First-principles data

Compound, Space group, Method, Electronic permittivity by r2SCAN
Lu2GeO5, C2/c, DFT-r2SCAN, 3.53
Na3NdCl6, R3, DFT-r2SCAN, 2.61
hafnium carbodiimide, "Pbcn, No. 60", DFT-r2SCAN, 4.29
ordered Ge0.75Si0.25, "Pmc2_1, No. 26", DFT-r2SCAN, 13.97
Lu2O2Se, P-3m1, DFT-r2SCAN, 5.27
Be2 P2 Se1 Sn1, "I-4m2, No. 119", DFT-r2SCAN, 8.07
magnesium silicon nitride, "P4_12_12, No. 92", DFT-r2SCAN, 4.02
ZrSn2O6, Pmn21, DFT-r2SCAN, 4.28
As1 Cs1 Sb1, "C2/m, No. 12", DFT-r2SCAN, 7.61
rock-salt CaS, Fm-3m, DFT-r2SCAN, 4.59
Ac2 Ge2 O7, "P2_1/c, No. 14", DFT-r2SCAN, 3.29
Ag1 Br6 Cu1 Hg1 Zn1, "P2, No. 3", DFT-r2SCAN, 4.33
Be9Si3N10, Pm, DFT-r2SCAN, 4.34
magnesium molybdate, "F-43m, No. 216", DFT-r2SCAN, 2.04
Ge8Se7S, P-1, DFT-r2SCAN, 12.39
layered α-lithium aluminum oxide, -, DFT-r2SCAN, 2.91